First-principles data

[N12-SX] AsBi (C2/m): calculated band gap = 0.00 eV
[r2SCAN] AuPF6 (Fm-3m): energy of formation = -2.12 eV/atom
[PET-OMat-S (machine-learned potential)] InAlN2 (P-3m1): volume = 13.0 Å³/atom
[PBEsol] BaBF5 (Pmn21), +1.5% biaxial strain in the (001) plane: energy relative to the unstrained cell = 1.137 meV/atom, mean in-plane stress, positive in tension = 1.227 GPa